Simulation summary

hexagonal Pt3YB2 in P6/mmm was studied in r²SCAN-L, where its formation energy equals -0.52 eV/atom.
Within HISS, Ga3Al2N4P in Cm is found to have a theoretical smallest direct gap of 2.098 eV.
Sc2Zr2BiSb in I4mm was studied in PBEsol, where its formation energy equals -0.68 eV/atom.
trigonal Ir2Co in P-3m1 was studied in r2SCAN, where its net magnetic moment equals 0.65 μB/atom.
In experiments on Mg2GeO4 (spinel, Fd-3m), the optical gap is 5.1 eV (film, spectroscopic ellipsometry). Within r2SCAN, Mg2GeO4 in Fd-3m is found to have a theoretical band gap of 4.05 eV.
Within LDA, trigonal AlBNP in P3m1 (at 5 GPa) is found to have a volume of 10.9 Å³/atom.
Within r²SCAN+rVV10, mitrofanovite Pt3Te4 is found to have a lowest optical phonon at the zone centre (negative if imaginary) of 37.13 cm⁻¹.
B2AsP in Cm was studied in vdW-DF3-opt1, where its volume equals 12.7 Å³/atom.
Within HSE06, tetragonal Ni2BaAs2 is found to have a density of states within about 0.2 eV of the Fermi level of 0.549 states/eV per atom.
Within HSE06, Lu4CNO2 in I4/mmm is found to have a theoretical band gap of 0.00 eV.
monoclinic WMoSc2Mg2O8 in C2/m was studied in HSE06 (remark: not the ground state; doubtful), where its mean electron effective mass equals 0.46 m_e.
Ca4YScS6 in C2/m was studied in BEEF-vdW, where its volume equals 22.0 Å³/atom.